According to HSE06 hybrid DFT, manganese substituting for gallium complexed with the nitrogen self-interstitial in alpha-GaN (charge 0, spin 5/2, about C1 symmetry, nucleus: Ga with 4 N at 1.93 to 1.96 Å, 3.1 Å from the atom with the most spin) (remark: a state with opposed spins is lower; not HSE06's ground state) has a C_Q(⁶⁹Ga) of 6.43 MHz, a η of 0.82, a Voronoi atomic spin population ρ of 0.006 electrons, an atomic s spin population ρ_s (PAW sphere) of 0.003 electrons, a p contribution to the site's PAW-sphere spin magnetisation of 0.003 electrons and a d-projected spin magnetization within the atom's PAW sphere of 0.002 electrons. According to r2SCAN on HSE06 geometries, potassium substituting for gallium in β-Ga₂O₃ (charge -1, spin 1/2, on the Ga site with 6 O at a mean 2.00 Å, about C1 symmetry, nucleus: Ga with 4 O at 1.83 to 1.85 Å, 2.91 Å from the atom with the most spin) (remark: this charge is never the stable one) has a C_Q(⁶⁹Ga) of 13.5 MHz and a Voronoi atomic spin population ρ of -0.003 electrons.